Sc2SiTe (P63/mmc, hexagonal), temperature: 300 by DFT-r2SCAN -> 4-phonon to total scattering rate ratio for heat-carrying modes (phonon BTE, r2SCAN, 300 K) 6.5 %, Λ50 at 300 K (phonon BTE, r2SCAN) 36.9 nm
thallium manganese trichloride (TlMnCl3) (Pnma, orthorhombic) by DFT-HSE06 -> computed band gap Eg 5.16 eV
Rh4Mg3Sc (R-3m, rhombohedral), (01-18)-oriented surface by DFT-r2SCAN -> E_surf 1.75 J/m²
TlSe-type thallium indium selenide by DFT-r2SCAN -> density ρ 6.87 g/cm³, E_hull (compound itself excluded from the hull) -41 meV per atom, crystal binding energy relative to isolated atoms 3.06 eV/atom; vs experimental value: density = 7.18 g/cm³ (tetragonal, single crystal, 293 K)
spinel zinc indate (Fd-3m, cubic) by a photodiode's simulation (drift-diffusion, with HSE06's gap and AMSET on r2SCAN's bands) -> PD bandwidth 13.10 GHz, product of 3 dB bandwidth and QE 13.10 GHz, saturation photocurrent density 675.0 A/cm², QE (λ = 193 nm) 100 %
B2CS (I-42d, tetragonal) by DFT-r2SCAN -> bulk modulus B0 220 GPa
half-Heusler ZnNiSb, (331)-oriented surface, NM calculation by DFT-r2SCAN -> E_surf 1.04 J/m²
FeSe (P4/nmm), no spin by r2SCAN+rVV10 -> density ρ 6.19 g/cm³, crystal binding energy relative to isolated atoms 3.83 eV/atom, electronic density of states at the Fermi level N(EF) 0.684 per eV per atom; vs experimental value: FeSe (P4/nmm): density = 6.7 g/cm³ (300 K), cohesive energy = 707 kJ/mol (heats of formation)
VScB4 (P6/mmm, hexagonal), (10-12)-oriented surface by DFT-r2SCAN -> E_surf 2.77 J/m²
GeOHBr (P-1, triclinic) by r2SCAN+rVV10 -> ω_max(Γ) without LO-TO splitting 3484 cm^-1, wavenumber of the most intense Raman band in the 120–400 cm⁻¹ region 177 cm^-1, absolute Raman efficiency of the dominant line in the 120–400 cm⁻¹ window 1192.3 10⁻⁹ per cm and steradian, integrated intensity of the strongest Raman peak between 120 and 400 cm⁻¹ relative to the whole spectrum 35 %, total Raman scattering efficiency in the 120–400 cm⁻¹ range (excluding LO modes) 1575.3 10⁻⁹ per cm and steradian
Cd2SeS (R3m, rhombohedral), (01-15)-oriented surface by r2SCAN+rVV10 (remark: may be polar) -> E_surf 0.69 J/m²
pyrite-type CdSe2 by phonons at Γ and the response to a field (r2SCAN+rVV10) -> static relative permittivity supplied to AMSET 15.5, effective polar phonon energy 18 meV